Simulation summary

r²SCAN+rVV10 predicts that SrF2(110) with an Ag3PO4(110) overlayer has an interface separation energy of 0.85 J m-2, a minimum atom–atom distance between film and substrate of 2.26 Å and an interface dipole potential of 1.47 eV.
r²SCAN+rVV10 gives Ru(0001) with a TaSe3(10-1) overlayer an interface separation energy of 1.44 J m-2, a minimum atom–atom distance between film and substrate of 2.37 Å and a work function difference (TaSe3 minus Ru) of 0.12 eV.
r²SCAN+rVV10 gives R-3m KYS2(0001) on I-42d AgInS2(101) an interface separation energy of 0.26 J m-2, a minimum atom–atom distance between film and substrate of 3.12 Å and an interface dipole potential of -2.72 eV.
r²SCAN+rVV10 predicts that ilmenite-type CaSnO3(0001) with a TeO3(0001) overlayer has an interface separation energy of 1.11 J m-2, a minimum atom–atom distance between film and substrate of 2.27 Å and an interface dipole potential of 4.60 eV.
r²SCAN+rVV10 predicts that In6WO12(11-20) with a CuS2(100) overlayer (remark: this method failed a lab check: work of separation) has an interface separation energy of 0.57 J m-2.
r²SCAN+rVV10 gives R-3 ZnTiO3(0001) on F-43m BN(111)B an interface separation energy of 2.26 J m-2, a minimum atom–atom distance between film and substrate of 1.36 Å and an interface dipole potential of -1.78 eV.
r²SCAN+rVV10 predicts that KGa3(112) with a Ca4Al6O13(100) overlayer has an interface separation energy of 0.82 J m-2, a minimum atom–atom distance between film and substrate of 1.93 Å and an interface dipole potential of -1.97 eV.
r²SCAN+rVV10 gives Ru(0001) with a Ta6S(001) overlayer an interface separation energy of 5.84 J m-2, a minimum atom–atom distance between film and substrate of 2.49 Å and a work function difference (Ta6S minus Ru) of -1.41 eV.
r²SCAN+rVV10 gives SrUO4(11-20) with a SrTiO3(110) overlayer an interface separation energy of 1.43 J m-2 and a minimum atom–atom distance between film and substrate of 1.98 Å.
r²SCAN+rVV10 predicts that CuAl2(211) with an Ir3Ge7(110) overlayer has an interface separation energy of 2.78 J m-2, a minimum atom–atom distance between film and substrate of 2.41 Å and a work function difference (Ir3Ge7 minus CuAl2) of 0.56 eV.
r²SCAN+rVV10 gives Au(111) on HfSiO4(101) (zircon structure) (remark: this method failed a lab check: a work of adhesion's change between two substrates) a work of interfacial separation per unit area of 0.94 J m-2, a work of adhesion (capped at twice the metal surface energy) of 0.94 J m-2 and a wetting angle θ of 104 degrees.
r²SCAN+rVV10 gives Li3TaO4(001) with a PdSe2(001) overlayer an interface separation energy of 0.50 J m-2, a minimum atom–atom distance between film and substrate of 2.79 Å and an interface dipole potential of -0.22 eV.